Calculated properties

| Crystal | Case | Functional | Remark | Result |
|---|---|---|---|---|
| In-Ga-Zn oxide (amorphous, 2:1:1 metal atomic ratio) | O atom (bonded to 3 In; 3.44 Å from the defect) at an O vacancy (charge +2; the missing O was bonded to 2 In and 1 Ga; nearest metals In at 2.0 Å, In at 2.3 Å, Ga at 2.5 Å, In at 3.1 Å and In at 3.4 Å) | DFT (r2SCAN) | such values missed their lab check; a learned potential made the glass; includes a lasting rearrangement of the glass | ¹⁷O quadrupole coupling constant (C_Q) 4.70 MHz; quadrupole asymmetry parameter η 0.50 |
| amorphous Ga-Zn oxide (Ga:Zn = 1:1) | O atom (bonded to 1 Ga and 2 Zn; 3.57 Å from the defect) at an O vacancy (charge +2; the missing O was bonded to 3 Ga; nearest metals Ga at 1.8 Å, Ga at 1.8 Å, Ga at 2.3 Å, Zn at 3.3 Å and Zn at 3.4 Å) | HSE06 on r2SCAN geometries | such values missed their lab check; a learned potential made the glass; includes a lasting rearrangement of the glass | ¹⁷O quadrupole coupling constant (C_Q) 4.41 MHz |
| amorphous In-Ga-Zn oxide (In:Ga:Zn = 1:1:2) | O atom (bonded to 2 In, 1 Ga and 1 Zn at 1.83 to 2.29 Å), defect-free, quenched sample 8 | DFT (r2SCAN) | such values missed their lab check; a learned potential made the glass | ¹⁷O quadrupole coupling constant (C_Q) 2.48 MHz; quadrupole asymmetry parameter η 0.88 |
| amorphous In-Ga-Zn oxide (In:Ga:Zn = 1:3:6) | O atom (bonded to 2 Ga and 1 Zn; 3.57 Å from the defect) at interstitial H (charge -1; as H on metal; nearest metals Zn at 1.6 Å, Zn at 1.8 Å, Zn at 2.6 Å, Ga at 2.9 Å and Ga at 3.4 Å) | DFT (r2SCAN) | such values missed their lab check; a learned potential made the glass; usually not the lowest form at this charge; includes a lasting rearrangement of the glass | ¹⁷O quadrupole coupling constant (C_Q) 5.51 MHz; quadrupole asymmetry parameter η 0.73 |
| amorphous In-Ga mixed oxide with a molar In-to-Ga ratio of 1:2 | O atom (bonded to 2 In and 1 Ga; 2.52 Å from the defect) at an O vacancy with two H 3.5 and 4.1 Å away (charge 0; as two H on metals; the missing O was bonded to 1 In and 2 Ga; the metals nearest to the vacant site are Ga at 2.0 Å, In at 2.0 Å, Ga at 2.3 Å, In at 3.0 Å and In at 3.5 Å) | HSE06 on r2SCAN geometries | such values missed their lab check; a learned potential made the glass | ¹⁷O quadrupole coupling constant (C_Q) 5.16 MHz |
| amorphous In-Zn mixed oxide with a molar In-to-Zn ratio of 1:3 | O atom (bonded to 4 Zn; 2.85 Å from the defect) at an O vacancy holding one H (charge -1; as H on metal; the missing O was bonded to 1 In and 3 Zn; nearest metals Zn at 1.5 Å, Zn at 1.9 Å, In at 2.2 Å, Zn at 2.7 Å and Zn at 2.9 Å) | DFT (r2SCAN) | such values missed their lab check; a learned potential made the glass; it may ionize in a larger cell; metals trap two of the electrons, and in HSE06 such forms are almost never as stable as charge +1 | ¹⁷O quadrupole coupling constant (C_Q) -1.83 MHz; quadrupole asymmetry parameter η 0.82 |
| amorphous In-Zn oxide (In:Zn = 2:1) | O atom (bonded to 3 In and 1 Zn at 2.09 to 2.46 Å), defect-free, quenched sample 7 | DFT (r2SCAN) | such values missed their lab check; a learned potential made the glass | ¹⁷O quadrupole coupling constant (C_Q) 2.34 MHz; quadrupole asymmetry parameter η 0.66 |
| In-Ga-Zn oxide (amorphous, 1:4:1 metal atomic ratio) | O atom (bonded to 3 Ga; to 1 In and 2 Ga without the defect; 2.40 Å from the defect) at an O vacancy holding two H (charge 0; as two H on metals; the missing O was bonded to 1 In, 1 Ga and 1 Zn; nearest metals Ga at 1.7 Å, Zn at 2.1 Å, In at 2.3 Å, Ga at 3.3 Å and Ga at 3.7 Å) | DFT (r2SCAN) | such values missed their lab check; a learned potential made the glass | ¹⁷O quadrupole coupling constant (C_Q) 7.07 MHz; quadrupole asymmetry parameter η 0.11 |
| InGaZnO4 in a low-density amorphous state at 4.75 g/cm³ | O atom (bonded to 1 In, 1 Ga and 1 Zn; 3.92 Å from the defect) at interstitial H (charge +1; as a hydroxyl; nearest metals Ga at 2.4 Å, Zn at 2.6 Å, In at 2.7 Å, Ga at 3.2 Å and Zn at 3.3 Å) | HSE06 on r2SCAN geometries | such values missed their lab check; a learned potential made the glass; includes a lasting rearrangement of the glass | ¹⁷O quadrupole coupling constant (C_Q) 5.67 MHz |
| In-Ga-Zn oxide (amorphous, 5:1:6 metal atomic ratio) | O atom (bonded to 2 In and 2 Zn; to 2 In and 3 Zn without the defect; 2.90 Å from the defect) at an O vacancy (charge 0; the missing O was bonded to 1 In and 2 Zn; nearest metals In at 1.3 Å, Zn at 1.7 Å, Zn at 2.7 Å, Zn at 2.8 Å and Zn at 3.2 Å) | HSE06 on r2SCAN geometries | such values missed their lab check; a learned potential made the glass; includes a lasting rearrangement of the glass | ¹⁷O quadrupole coupling constant (C_Q) 2.83 MHz |
| amorphous In-Ga-Zn oxide (In:Ga:Zn = 2:1:3) | O atom (bonded to 2 Ga and 1 Zn; to 1 Ga and 2 Zn without the defect; 2.25 Å from the defect) at an O vacancy (charge +2; the missing O was bonded to 2 Ga and 2 Zn; nearest metals Ga at 1.9 Å, Zn at 2.4 Å, Ga at 2.4 Å, Zn at 2.5 Å and Zn at 3.6 Å) | LAK on r2SCAN geometries | such values missed their lab check; a learned potential made the glass; includes a lasting rearrangement of the glass | ¹⁷O quadrupole coupling constant (C_Q) 5.12 MHz |
| In-Ga-Zn oxide (amorphous, 10:1:1 metal atomic ratio) | O atom (bonded to 3 In and 1 Zn at 2.07 to 2.27 Å), defect-free, quenched sample 7 | HSE06 on r2SCAN geometries | such values missed their lab check; a learned potential made the glass | ¹⁷O quadrupole coupling constant (C_Q) 3.27 MHz |
| In-Ga-Zn oxide (amorphous, 3:2:1 metal atomic ratio) | O atom (bonded to 3 In and 1 Ga; 2.51 Å from the defect) at interstitial H (charge -1; as a hydroxyl; nearest metals Ga at 2.3 Å, In at 2.3 Å, In at 2.6 Å, In at 2.9 Å and Ga at 2.9 Å) | LAK on r2SCAN geometries | such values missed their lab check; a learned potential made the glass; it may ionize in a larger cell; metals trap two of the electrons, and in HSE06 such forms are almost never as stable as charge +1 | ¹⁷O quadrupole coupling constant (C_Q) -2.11 MHz |
| amorphous Ga2O3 (a-Ga2O3) | O atom (bonded to 3 Ga at 1.82 to 1.93 Å), defect-free, quenched sample 6 | DFT (r2SCAN) | such values missed their lab check; a learned potential made the glass | ¹⁷O quadrupole coupling constant (C_Q) 6.11 MHz; quadrupole asymmetry parameter η 0.22 |
| amorphous In-Ga mixed oxide with a molar In-to-Ga ratio of 1:1 | O atom (bonded to 1 In and 2 Ga; 3.02 Å from the defect) at an O vacancy (charge +2; the missing O was bonded to 3 In; nearest metals In at 2.7 Å, In at 2.7 Å, Ga at 2.8 Å, In at 2.9 Å and In at 3.2 Å) | LAK on r2SCAN geometries | such values missed their lab check; a learned potential made the glass | ¹⁷O quadrupole coupling constant (C_Q) 4.42 MHz |
| In-Ga-Zn oxide (amorphous, 3:1:1 metal atomic ratio) | O atom (bonded to 2 In and 1 Ga at 1.94 to 2.09 Å), defect-free, quenched sample 8 | DFT (r2SCAN) | such values missed their lab check; a learned potential made the glass | ¹⁷O quadrupole coupling constant (C_Q) 3.78 MHz; quadrupole asymmetry parameter η 0.54 |